First-principles data

formula & symmetry & case & functional & remark & result & lab value \\
\hline
a-InGaZnO (In:Ga:Zn = 2:1:1) & - & O atom (bonded to 1 In and 2 Ga at 1.89 to 2.09 Å), quenched, defect-free, sample ID 3 & HSE06 on r2SCAN geometries & such values missed their lab check; a learned potential made the glass & quadrupole coupling C_Q of ¹⁷O 4.55 MHz & - \\
Si & Fd$\bar{3}$m, No. 227 & ordered alloy with tin at a site fraction x = 1/32 on the silicon sublattice, cell formula Si$_{31}$Sn, SG I$\bar{4}$3m, charge 0, tensile axis [111], other σ$_{ij}$ = 0 & DFT (r2SCAN) & - & strain energy (at 1% tensile strain) 1.2 meV/atom; strain energy (at 2.5% tensile strain) 7.3 meV/atom; strain energy (at 5% tensile strain) 28.5 meV/atom; strain energy (at 7.5% tensile strain) 62.0 meV/atom; strain energy (at 10% tensile strain) 106.2 meV/atom; strain energy (at 12.5% tensile strain) 159.2 meV/atom & - \\
Mo(110) (clean surface) & - & reaction Mo(PhEt)2 → Mo(PhEt)* + PhEt* (Mo(PhEt)2 = bis(ethylbenzene)molybdenum) at a full inhibitor layer of butanal (bound by butanal → C4H7O* + ½ H2; 5.9 per nm²), less one molecule per cell,, A = 1.54 nm² per cell & optB88-vdW//r2SCAN+rVV10 & not checked against measurements; a structure isn't fully relaxed; from a constrained structure, not a true saddle; the inhibitors move aside, over an unknown barrier & transition-state energy (relative to the separated reactants) 7.26 eV; activation barrier (from the adsorbed state) 8.14 eV; shift of the transition-state energy by the inhibitor (inhibited less uninhibited surface, each at its best site) 10.19 eV & - \\
amorphous Al2O3 between W(110) electrodes & - & O atom (bonded to 4 Al at 1.87 to 2.05 Å; 3.7 Å into the amorphous Al2O3 from the electrode's outer plane) in a stack & LAK ΔSCF on r2SCAN geometries & atoms' shifts narrowly missed their lab check; one small model of the interface; the stack has a lower, rebuilt form; the oxide's binding energies are probably too high & core-level O 1s binding energy (from the Fermi level, calibrated to one measured line) 532.18 eV & - \\
amorphous SiO$_{2}$ with 4.1 OH/nm² & - & reaction O-H* + RuO4 → O-RuO3(OH)* at a full inhibitor layer of butylphosphonic acid (bound by BuPO3H2 + OH* → PC4H10O3* + H2O; 3.4 per nm²), less one molecule per cell,, A = 1.45 nm² per cell & HSE06-D3(BJ)//r2SCAN+rVV10 & not checked against measurements; one patch of a glass that a learned potential made; the slab has a lower form & reaction energy (from the separated reactants to the adsorbed products) 0.71 eV & - \\
Ga$_{2}$O$_{3}$ (amorphous) & - & O atom (bonded to 3 Ga; 2.54 Å from the defect) at an O vacancy holding two H (charge +2; as one H on metal and a hydroxyl; the missing O was bonded to 3 Ga; nearest metals Ga at 1.8 Å, Ga at 1.9 Å, Ga at 2.2 Å, Ga at 2.8 Å and Ga at 2.9 Å) & DFT (r2SCAN) & such values missed their lab check; a learned potential made the glass & quadrupole coupling C_Q of ¹⁷O 6.49 MHz; field-gradient asymmetry η 0.36 & - \\
Si$_{0.5}$Ge$_{0.5}$(100)(2×1)-H with all dimer atoms singly H-terminated & - & reaction Si-H* + Ti(OiPr)4 → Si-Ti(OiPr)3* + iPrOH (ligand exchange on a hydrogen-ended surface), A = 1.22 nm² per surface cell & r2SCAN+rVV10 & crowded by its periodic images; one random arrangement of the alloy & zero-point correction to the activation barrier (from the adsorbed state) 0.00 eV; zero-point correction to the transition-state energy (relative to the separated reactants) 0.00 eV & - \\
W & Im-3m & r2SCAN structure & LAK & - & mean Fermi velocity 10.5 ×10⁵ m/s & - \\
RuTi & Pm$\bar{3}$m, No. 221 & - & DFT (r2SCAN) & - & lattice constant a 3.072 Å & a = 3.06 Å (CsCl type) \\
Mo native oxide, modeled as a-MoO$_{3}$ with 4.1 OH/nm² & - & reaction O-H* + MoO2(acac)2 → O-MoO2(acac)* + Hacac (MoO2(acac)2 = bis(acetylacetonato)dioxomolybdenum), A = 1.46 nm² per cell & r2SCAN+rVV10 & not checked against measurements; one patch of a glass that a learned potential made & reaction energy (from the separated reactants to the adsorbed products) -1.12 eV & - \\
surface-bound TiF$_{4}$ on aluminum-terminated Al$_{3}$Ti(110) & - & - & detailed balance with unit sticking on rev-vdW-DF2 & this method missed its lab check on binding energies & log10 of the desorption rate constant in s⁻¹ (200 °C) -6.6; log10 of the desorption rate constant in s⁻¹ (300 °C) -2.4; log10 of the desorption rate constant in s⁻¹ (400 °C) 0.5 & - \\
oxygen vacancy near the a-Al$_{2}$O$_{3}$/a-InGaZn$_{4}$O$_{7}$ interface & - & 5.2 Å into the amorphous Al2O3 from interface 1, total charge 0, reaction: the O vacancy + H2 → 2 H on its cations & hybrid DFT (HSE06) & one path at one site in one model; may include a change elsewhere in the stack; not checked against measurements & energy of the final state relative to the neutral site alone and H2 in the gas -0.91 eV & - \\
4H-SiC & P63mc & N on C's site next to interstitial F, in its lowest form at each charge & DFT (r2SCAN) & the pair may not be bound; not checked against measurements & lowest principal value of the elastic dipole (positive if it expands the crystal) (charge +2, Fermi level at the valence band top) 5.9 eV; middle principal value of the elastic dipole (positive if it expands the crystal) (charge +2, Fermi level at the valence band top) 6.6 eV; highest principal value of the elastic dipole (positive if it expands the crystal) (charge +2, Fermi level at the valence band top) 18.9 eV & - \\
the gas-phase dissociative ionization e⁻ + TaCl(OEt) → TaCl⁺ + OEt + 2 e⁻ & - & - & PBE0-D3(BJ)//ωB97X-D3(BJ) & not checked against measurements; a ground state's spin is unsure; a structure keeps a stray imaginary mode & thermochemical threshold energy at 0 K 12.62 eV & - \\
Si$_{2}$H$_{6}$ on fluorinated monoclinic HfO$_{2}$(001) with F_br at 7.6 nm⁻² & - & undissociated, 0.95 molecules/nm² & HSE06-D3//r2SCAN+rVV10 & not checked against measurements; one of several forms of this termination; the surface is metastable, as it has a lower form & adsorption energy (negative if bound) -0.72 eV & - \\
InGaZnO$_{4}$ & P2/m, No. 10 & Ir atom occupying a Ga lattice site (Ir$_{\mathrm{Ga}}$), Ga and Zn ordered in rows, charge +3, spin 1/2, about Cs symmetry, nucleus: Zn with 4 O at 1.92 to 2.22 Å, 3.46 Å from the atom with the most spin, mean of 2 alike & hybrid DFT (HSE06) & the isotropic part lacks core polarization & principal ⁶⁷Zn hyperfine value (smallest in size) -0.97 MHz; principal ⁶⁷Zn hyperfine value (middle in size) -1.22 MHz; principal ⁶⁷Zn hyperfine value (largest in size) -1.33 MHz & - \\
clean (110) surface of InP & - & reaction Ga(CH3)3(g) → Ga(CH3)2* + CH3* (dissociative adsorption; Ga(CH3)2 goes to the P atom and CH3 to the In atom) at two bonded surface atoms (bare In and bare P), in-plane supercell area of 1.47 nm² & HSE06-D3(BJ)//r2SCAN+rVV10 & not checked against measurements & adsorption energy before reaction (negative if bound) -1.35 eV; reaction energy (from the separated reactants to the product) -1.45 eV & - \\
single HCl molecule on suspended graphene with a one-ring hexavacancy whose 6 edge carbons are substituted by oxygen & - & - & transition-state theory on rev-vdW-DF2 on r2SCAN+rVV10 geometries & not checked against measurements; rough, by a factor of ten or more; no tunnelling & log10 of the rate of crossing the barrier through the sheet in s⁻¹ (per opening, from the gas at 1 bar, 25 °C) -5.4; log10 of the rate of crossing the barrier through the sheet in s⁻¹ (per opening, from the gas at 1 bar, 400 °C) 0.4 & - \\
gaseous MoCp(CO)2(NO) & - & name: dicarbonyl(cyclopentadienyl)(nitrosyl)molybdenum & B2GP-PLYP-D3(BJ)//ωB97X-D3(BJ) & not checked against measurements; spin-contaminated & adiabatic electron affinity 0.26 eV; anion vertical detachment energy 1.05 eV & - \\
vacant O site near the interface of SiO$_{2}$ on the (001) surface of Si$_{0.75}$Ge$_{0.25}$ strained to Si & - & a-SiO$_{2}$ side, 1.8 Å from interface 1, site with 2 Si nearest neighbors & HISS & one site in one model; shallow levels aren't counted & stable charge across the gap of Si0.75Ge0.25 0.00 e & - \\
gas-phase ion-pair formation e⁻ + Rh(hfac)(cod) → Rh(cod)⁺ + hfac⁻ + e⁻ & - & cod: 1,5-cyclooctadiene, hfac: hexafluoroacetylacetonato & B2GP-PLYP-D3(BJ)//ωB97X-D3(BJ) & not checked against measurements & thermochemical threshold energy at 0 K 6.76 eV & - \\
Ti2N & P42/mnm & Sn migration by the vacancy mechanism, on Ti's site, paired with a vacancy of Ti & RPBE on r2SCAN geometries & the same calculation in r2SCAN missed its lab check & activation energy of diffusion at a fixed vacancy concentration 0.91 eV & - \\
the 180° domain wall on (010) in polar orthorhombic (Pca21) ZrO2 & - & with the tetragonal pattern kept and the polar layers in register, at -1% biaxial strain across the polar axis & r2SCAN+rVV10 & not checked against measurements & theoretical band gap (of a single domain, on the supercell's k-mesh) 4.40 eV; theoretical band gap (with the walls, on the supercell's k-mesh) 4.39 eV; valence band edge relative to a single domain's 0.03 eV; conduction band edge relative to a single domain's 0.03 eV & - \\
Al$_{3}$Sc & Pm$\bar{3}$m, No. 221 & unsupported Ø 0.46 nm nanowire with [111] axial orientation, made, wire stoichiometry Al$_{5}$Sc$_{2}$, 7 atoms in the 1D unit cell, temperature 300 K, axial current flow & PBEsol on rescaled r2SCAN geometries & not checked against measurements; partly reconstructed from the ideal cut; its moments gain little, and may vanish with more k-points & ballistic conductance (Fermi level shifted by -0.2 eV) 1.01 G₀; ballistic conductance (Fermi level shifted by -0.1 eV) 1.02 G₀; ballistic conductance (Fermi level shifted by +0.1 eV) 1.94 G₀; ballistic conductance (Fermi level shifted by +0.2 eV) 1.74 G₀ & - \\
tantalum-doped 2H-WSe$_{2}$ (P63/mmc) at a doping level of 3.2×10²⁰ atoms/cm³ (2% W-site substitution) & - & layered bulk, periodic dopants (q = 0), undoped r2SCAN+rVV10 cell, w/o SOC & TASK on r2SCAN+rVV10 geometries & not checked against measurements & Fermi level below the valence band edge (undoped host with as many holes in rigid bands) 0.210 eV; density of states at the Fermi level (undoped host with as many holes in rigid bands) 2.4e+21 per eV per cm³ & - \\
3C-SiC (F-43m) with Sn on 6.25% of the C sites (3.0×10²¹ cm⁻³) & - & periodic array of neutral dopants, at the undoped r2SCAN lattice, no spin-orbit coupling & TASK on r2SCAN geometries & not checked against measurements; the doped cell is a semimetal; the conduction band edge is ill-defined & shift on doping of the lowest level into which the conduction band edge splits -0.795 eV; spectral weight of the lowest level into which the conduction band edge splits 29 %; shift on doping of the second-lowest level into which the conduction band edge splits 0.220 eV; spectral weight of the second-lowest level into which the conduction band edge splits 64 % & - \\
amorphous Si3N4 with 4.3 NH2 and 4.3 NH per nm² & - & H2 adsorbed on a full inhibitor layer of HCOOH (bound by HCOOH + NH2* → CHO2* + NH3; 4.3 per nm²), 1.16 nm² cell & transition-state theory on HSE06-D3(BJ)//r2SCAN+rVV10 & r2SCAN+rVV10 missed its lab check on layers' densities and losses; one patch of a glass that a learned potential made; the slab has a lower form & Arrhenius activation energy of molecular desorption (250 °C) 0.03 eV; log10 of the rate constant of molecular desorption in s⁻¹ (150 °C) 12.7; log10 of the rate constant of molecular desorption in s⁻¹ (250 °C) 12.8; log10 of the rate constant of molecular desorption in s⁻¹ (350 °C) 12.8; log10 of the rate constant of molecular desorption in s⁻¹ (450 °C) 12.8 & - \\
a-InGaZnO (In:Ga:Zn = 1:3:2) & - & O atom (bonded to 2 Ga and 1 Zn; to 3 Ga and 1 Zn without the defect; 3.50 Å from the defect) at interstitial H (charge -1; as a hydroxyl; nearest metals Ga at 2.4 Å, Zn at 2.7 Å, Ga at 2.9 Å, In at 3.1 Å and In at 3.2 Å) & DFT (r2SCAN) & such values missed their lab check; a learned potential made the glass; metals trap two of the electrons, and in HSE06 such forms are almost never as stable as charge +1; includes a lasting rearrangement of the glass & quadrupole coupling C_Q of ¹⁷O 3.53 MHz; field-gradient asymmetry η 0.81 & - \\
the gas-phase dissociation Mo(OH)4 → Mo(OH)3 + OH & - & - & ωB97M-V//ωB97X-D3(BJ) & not checked against measurements & bond dissociation energy at 0 K 3.58 eV & - \\
gas-phase reaction Sc(N(CH3)2)3 → Sc(CH3NCH2)(N(CH3)2) + HN(CH3)2 & - & - & ωB97M(2)//PBE0-D3(BJ) & not checked against measurements & reaction enthalpy at 298 K 249.1 kJ/mol & - \\
AlN & P63mc & wurtzite structure, in shear on (0001) along [1-100], other stresses relaxed & DFT (r2SCAN) & - & lowest phonon frequency (over a small supercell's wavevectors without the translations, negative if imaginary, at 24.5% shear strain) 3.25 THz & - \\
the gas-phase dissociative ionization e⁻ + AlH2(nBu) → AlH2 + nBu⁺ (rearranged) + 2 e⁻ & - & - & PBE0-D3(BJ)//ωB97X-D3(BJ) & not checked against measurements & thermochemical threshold energy at 0 K 10.22 eV & - \\